Computed values

Fe<sub>3</sub>GaSi<sub>2</sub> [#191] by optB86b-vdW -> density of states within about 0.4 eV of the Fermi level 0.647 states/eV per atom, spin polarisation near the Fermi level -52.71 %, largest spin moment on one atom 1.434 μB
Pt3Al [P4/mbm], As substituting for Al, 1 in 8 by SG4 (remark: doubtful: it includes the strain energy of another functional's geometry) -> substitution energy 2.24 eV
V<sub>2</sub>WFe [#225], (110) slab, slab thickness = 4.2 Å by r2SCAN+rVV10 (remark: doubtful: a missing or small moment may come from starting with too little spin, or none) -> work function 4.65 eV
L12 TiAl<sub>3</sub> [#221], hafnium substituting for titanium (Hf<sub>Ti</sub>), 1/8 substitution by AM05 -> density of states within about 0.4 eV of the Fermi level 0.547 states/eV per atom
TaNbCrFe [#99], (110) slab, slab thickness = 8.6 Å by HISS -> calculated band gap 0.00 eV
Y<sub>2</sub>Pd<sub>5</sub>Ag [#139], neutral yttrium on the silver site (Y<sub>Ag</sub>), calculated in a cell of 32 atoms by hybrid DFT (HSE06) -> density of states within about 0.4 eV of the Fermi level 0.233 states/eV per atom
Ti<sub>5</sub>Rh<sub>4</sub>Pt [#123], (110) slab, slab thickness = 6.1 Å by r2SCAN+SOC (remark: doubtful: it includes the strain energy of another functional's geometry) -> surface energy 2.05 J/m2
Al2Se3, (110) film, about 7 Å thick by mBEEF -> ionization energy 6.78 eV
ZrTiAg, slab model of the (100) surface, thickness ≈ 9 Å, Hg substituted for the outermost Ag by DFT-PBEsol -> work function 3.64 eV
KCdSbCl<sub>6</sub> [#149], (11-20) slab, slab thickness = 3.4 Å by N12-SX -> electron affinity 3.88 eV
Ba2Zn4Ga3Ge [C222], neutral Ga-on-Zn antisite (site 1 of 3), 30-atom cell, from the pure elements by DFT (r2SCAN) -> defect formation energy -0.50 eV
FeCo<sub>3</sub>Ni<sub>8</sub> [#162], (10-10) slab, slab thickness = 11.0 Å by hybrid DFT (HSE06) -> calculated band gap 0.00 eV
Sr<sub>2</sub>CuGe<sub>2</sub>O<sub>7</sub> [#113], (100) slab, slab thickness = 4.1 Å by DFT (r2SCAN) -> net moment 0.08 μB/atom
ScCoBN [#129], bismuth substituting for scandium (Bi<sub>Sc</sub>), 1/8 substitution by r2SCAN+SOC -> substitution energy 7.37 eV
URhSn [#189] by PET-OMat-S (machine-learned potential) -> energy of formation -0.45 eV/atom
Zn<sub>2</sub>WMoN<sub>4</sub> [#187] by PET-OMat-S (machine-learned potential) -> elastic constant C44 17.25 GPa, Poisson's ratio (Hill average) 0.385, longitudinal speed of sound in a polycrystal 6.095 km/s, transverse speed of sound in a polycrystal 2.640 km/s, elastic Debye temperature 411.1 K
K2TlBr3 [Immm], (001) surface, 13.9 Å film by DFT-PBEsol -> electron affinity 1.44 eV
BaIrGe [#129], (100) slab, slab thickness = 8.4 Å by HISS+SOC -> work function 2.72 eV
RuCoNi2 [R-3m] by PET-OMat-S (machine-learned potential) -> shear modulus (Hill average) 103.7 GPa, Young's modulus (Hill average) 268.0 GPa, elastic constant C11 387.8 GPa, elastic constant C12 159.0 GPa, elastic constant C13 116.0 GPa, elastic constant C33 382.4 GPa
InPd₂Ce [P6₃/mmc], (10-10) surface plane, 4.0 Å film by HSE12s -> net moment 0.26 μB/atom
SrZnSn<sub>2</sub> [#11], (010) slab, slab thickness = 11.3 Å by WC -> work function 3.71 eV
Nb<sub>3</sub>Au [#223], calcium substituting for niobium (Ca<sub>Nb</sub>), 1/24 substitution by r2SCAN+SOC -> density of states within about 0.4 eV of the Fermi level 1.040 states/eV per atom
BaAg<sub>2</sub>O<sub>2</sub> [#141] by WC -> calculated band gap 1.76 eV
Pd2CuIn [P3m1], Li substituting for Pd (next to 3 In and 9 Pd), 25% Li by DFT (r2SCAN) -> density of states within about 0.4 eV of the Fermi level 0.433 states/eV per atom
Ti<sub>2</sub>Rh<sub>9</sub>Zn [#123], neutral rhodium vacancy (V<sub>Rh</sub>) (site 3 of 4), calculated in a cell of 48 atoms by DFT-PBEsol -> density of states within about 0.4 eV of the Fermi level 0.936 states/eV per atom
Ca<sub>3</sub>Ir<sub>2</sub>Ga [#167], neutral iridium self-interstitial (Ir<sub>i</sub>), supercell size: 24 atoms, reference: pure elements by r2SCAN+SOC (remark: doubtful: it includes the strain energy of another functional's geometry) -> defect formation energy -0.05 eV
6R-TaS<sub>2</sub>, nitrogen substituting for sulfur (N<sub>S</sub>) (site 1 of 4), 1/16 substitution by PBEsol+D3(BJ) (remark: doubtful: the cells may differ in a second way, such as a distortion that only some of them made, so their differences needn't come from the stated change) -> substitution energy 0.87 eV
ScRh<sub>6</sub>Ga<sub>5</sub> [#65] by DFT-PBEsol (remark: without LO-TO splitting) -> top optical phonon 296 cm-1
W<sub>2</sub>RuNi [#139], (100) slab, slab thickness = 3.8 Å by hybrid DFT (HSE06) -> density of states within about 0.2 eV of the Fermi level 0.750 states/eV per atom
Cd<sub>2</sub>HgSeTe<sub>2</sub> [#36], (010) slab, slab thickness = 11.7 Å by PBEsol+D3 -> ionization energy 5.39 eV
Al<sub>4</sub>PAsSb<sub>2</sub> [#160], neutral antimony on the aluminum site (Sb<sub>Al</sub>) (next to 1 As and 3 P), calculated in a cell of 32 atoms by TPSS -> net spin moment of the cell 0.074 μB, largest spin moment on one atom 0.012 μB
Mo<sub>2</sub>S<sub>3</sub>Te [#10] by HSE06+D3(BJ) -> calculated widest gap near the Fermi level 0.982 eV, calculated gap between filled and empty levels 0.982 eV